First-principles data

crystal	symmetry	case	theory	N–Mg distance to the 6 nearest Mg neighbors [Å]	N–Mg bond-stretching force constant (6 nearest Mg neighbours) [eV/Å²]
MgO	Fm-3m	N on O's site, charge -1	DFT (PBEsol)	2.06	4.4